Calculated properties

Within r2SCAN ΔSCF on r2SCAN+rVV10 geometries, a surface Ir atom (bonded to O and 9 Ir, and to C and Co of the adsorbate; 1.1 Å below the adsorbate-free surface's top heavy atom) beside reacted CoCp(CO)2 (split into C6H5CoO (on Ir) and CO (on Ir)) on Ir(111)-(2×2)-O (θ = 1/4, fcc sites) (adsorption density 0.98 nm⁻²) (remark: its lab check passed, but had no case like this; other products may be lower) is found to have a BE(Ir 4f7/2) relative to the Fermi edge with single-line experimental calibration of 60.96 eV, an Ir 4f7/2 chemical shift referenced to the substrate's own Ir 4f7/2 line of 0.16 eV, a ΔBE_initial(Ir 4f7/2) vs. substrate peak of 0.04 eV and a final-state (screening) contribution to the Ir 4f7/2 binding energy shift from the substrate line of 0.12 eV.